First-principles data

According to rMS-RPBEl, NbZrHf$_{2}$S$_{8}$ in P3m1, No. 156 (at 8 GPa) has an average DOS within approximately ±0.4 eV of the Fermi level of 0.229 states/eV per atom.

According to GGA-PBEsol, Cu$_{7}$CdS$_{5}$Se$_{3}$ in P3m1, No. 156 has an average DOS within approximately ±0.4 eV of the Fermi level of 0.716 states/eV per atom.

According to HSE, Ga$_{2}$In$_{2}$Au$_{7}$ in C2/m, No. 12 (at 10 GPa) (remark: doubtful: the cell's symmetry or starting geometry may have kept it from a lower structure) has an average DOS within approximately ±0.4 eV of the Fermi level of 0.221 states/eV per atom.

At the MS1 level, Gd4MnFe3Si4 in I-42m (remark: doubtful) shows an average DOS within approximately ±0.4 eV of the Fermi level of 0.583 states/eV per atom, a spin polarisation in the vicinity of the Fermi level of 16.69 % and a largest single-site spin moment (m$_{max}$) of 7.022 μ_B.

At the r²SCAN level, ZrSc$_{4}$N in C2/c, No. 15 shows an average DOS within approximately ±0.4 eV of the Fermi level of 1.058 states/eV per atom.

At the r²SCAN+SOC level, Ta$_{5}$Zr$_{3}$N$_{8}$ in Amm2, No. 38 shows an average DOS within approximately ±0.4 eV of the Fermi level of 0.326 states/eV per atom.

According to DFT-LDA, Bi$_{2}$SnHg in Pm$\bar{3}$m, No. 221 has an average DOS within approximately ±0.4 eV of the Fermi level of 0.543 states/eV per atom.

According to vdW-DF-C09, VMo$_{3}$S$_{2}$Se$_{6}$ in Pm, No. 6 has an average DOS within approximately ±0.4 eV of the Fermi level of 0.313 states/eV per atom.

At the r²SCAN level, La4BiAs2Te in P2/m shows an average DOS within approximately ±0.4 eV of the Fermi level of 0.327 states/eV per atom.

According to r²SCAN, BiLa$_{2}$Te in Cmme, No. 67 has an average DOS within approximately ±0.4 eV of the Fermi level of 0.520 states/eV per atom.

At the GGA-PBEsol level, CoOF (cobalt oxyfluoride) in P4$_{1}$2$_{1}$2, No. 92 (spins up-down-up-down) shows an average DOS within approximately ±0.4 eV of the Fermi level of 0.759 states/eV per atom, a largest single-site spin moment (m$_{max}$) of 1.730 μ_B and a ΔE with respect to the parallel-spin start of -21.88 meV per Co atom.

At the BEEF-vdW level, CaScMn2Ge2 in P-3m1 (spins up-up-down) shows an average DOS within approximately ±0.4 eV of the Fermi level of 0.786 states/eV per atom, a spin polarisation in the vicinity of the Fermi level of -19.12 %, a largest single-site spin moment (m$_{max}$) of 3.145 μ_B and a relative total energy (ferromagnetic start = 0) of 21.29 meV per Mn atom.

According to optB88-vdW, Al$_{4}$Ru$_{6}$SiGe in C2/m, No. 12 (+0.5% uniaxial strain along [100]) has an average DOS within approximately ±0.4 eV of the Fermi level of 0.564 states/eV per atom.

According to r²SCAN+D3(BJ), Ti$_{2}$Se$_{3}$Te in P$\bar{6}$m2, No. 187 (on the lattice of Mo2Se3Te) has an average DOS within approximately ±0.4 eV of the Fermi level of 0.530 states/eV per atom.

At the SOGGA11 level, Ni$_{2}$AgCr in F222, No. 22 shows an average DOS within approximately ±0.4 eV of the Fermi level of 1.069 states/eV per atom and a largest single-site spin moment (m$_{max}$) of 2.524 μ_B.

According to GGA-PBEsol, Pt$_{5}$RhMg$_{6}$ in Cmmm, No. 65 has an average DOS within approximately ±0.4 eV of the Fermi level of 0.266 states/eV per atom.

At the DFT-LDA level, Os$_{3}$O$_{6}$Br$_{5}$Cl in Fmm2, No. 42 (+1% uniaxial strain along [100]) shows an average DOS within approximately ±0.4 eV of the Fermi level of 0.683 states/eV per atom.

At the SCAN level, PtNiSi$_{4}$ in P2$_{1}$2$_{1}$2, No. 18 shows an average DOS within approximately ±0.4 eV of the Fermi level of 0.333 states/eV per atom.

According to r²SCAN, CrMo$_{2}$WC$_{4}$ in Cm, No. 8 has an average DOS within approximately ±0.4 eV of the Fermi level of 0.239 states/eV per atom and a relative energy taking the Pmm2 atomic ordering with 44% unlike-species pairs as zero of 3.147 meV atom⁻¹.

At the MS-PBEl level, Al$_{7}$Ni$_{3}$Pt$_{2}$Ir$_{2}$ in P4/mmm, No. 123 shows an average DOS within approximately ±0.4 eV of the Fermi level of 0.330 states/eV per atom.

According to BEEF-vdW, Ni$_{2}$PtPdSi$_{4}$ in P1, No. 1 has an average DOS within approximately ±0.4 eV of the Fermi level of 0.311 states/eV per atom.

At the TM level, Ni$_{6}$PdMn$_{2}$Fe$_{3}$ in Pmm2, No. 25 shows an average DOS within approximately ±0.4 eV of the Fermi level of 0.981 states/eV per atom, a spin polarisation in the vicinity of the Fermi level of -15.95 % and a largest single-site spin moment (m$_{max}$) of 2.967 μ_B.

According to GGA-PBEsol, PdScLiGe in P$\bar{4}$3m, No. 215 has an average DOS within approximately ±0.4 eV of the Fermi level of 0.460 states/eV per atom.

According to GGA-PBEsol, Cr$_{4}$Ba$_{2}$As$_{4}$N in Pmmm, No. 47 (spins alternating (100) planes) has an average DOS within approximately ±0.4 eV of the Fermi level of 0.602 states/eV per atom, a spin polarisation in the vicinity of the Fermi level of 9.33 %, a largest single-site spin moment (m$_{max}$) of 2.556 μ_B and an energy relative to the FM-initialized state of -44.27 meV per Cr atom.

According to r²SCAN, Co$_{5}$FePt$_{6}$ in Immm, No. 71 has an average DOS within approximately ±0.4 eV of the Fermi level of 0.823 states/eV per atom, a spin polarisation in the vicinity of the Fermi level of -67.45 % and a largest single-site spin moment (m$_{max}$) of 3.295 μ_B.

At the r²SCAN-L level, Ga$_{5}$Sb$_{3}$N$_{5}$As$_{3}$ in Pm, No. 6 (on the lattice of Ga5Al3N5As3) shows an average DOS within approximately ±0.4 eV of the Fermi level of 0.260 states/eV per atom.

At the GGA-PBEsol level, GaFeMnW in P4$_{2}$22, No. 93 (at 10 GPa) shows an average DOS within approximately ±0.4 eV of the Fermi level of 0.567 states/eV per atom.

At the TASK level, SnAlPd$_{2}$ in P2$_{1}$/c, No. 14 (-2.4% uniaxial strain along [001]) shows an average DOS within approximately ±0.4 eV of the Fermi level of 0.236 states/eV per atom.

According to mBEEF, SnInFe$_{10}$ in C2/m, No. 12 has an average DOS within approximately ±0.4 eV of the Fermi level of 0.679 states/eV per atom, a spin polarisation in the vicinity of the Fermi level of -47.45 % and a largest single-site spin moment (m$_{max}$) of 2.801 μ_B.

At the GGA-PBEsol level, La$_{6}$As$_{3}$PSe$_{2}$ in C2/m, No. 12 shows an average DOS within approximately ±0.4 eV of the Fermi level of 0.323 states/eV per atom, an arithmetic mean of the Voigt and Reuss shear moduli of 42.38 GPa, a Young's modulus (Voigt–Reuss–Hill average) of 107.0 GPa, a Hill-averaged Poisson ratio of 0.262, a polycrystalline longitudinal elastic wave velocity v$_{l}$ of 4.602 km s⁻¹ and an aggregate shear-wave velocity V$_{S}$ of 2.614 km s⁻¹.

According to BEEF-vdW, CuGeP$_{2}$ in Cm, No. 8 has an average DOS within approximately ±0.4 eV of the Fermi level of 0.315 states/eV per atom.

At the TM level, IrTiGe in Pnma, No. 62 shows an average DOS within approximately ±0.4 eV of the Fermi level of 0.665 states/eV per atom.